First-principles data

When SiBr4 (silicon tetrabromide) [C2/c] is calculated with rev-vdW-DF2, the theoretical electronic band gap is 3.78 eV.
When the Sc-Ir-Ag-Zn compound Sc4IrAg2Zn [R-3m] is calculated with DFT-HSE06, the theoretical electronic band gap is 0.00 eV.
When the Mg-Ta-Co-Ga compound MgTaCo4Ga2 [P4/mmm] is calculated with DFT (LDA), the theoretical electronic band gap is 0.00 eV.
When CsAuBr2 (cesium gold bromide) [P4/nmm] is calculated with HSE12s, the theoretical electronic band gap is 1.90 eV.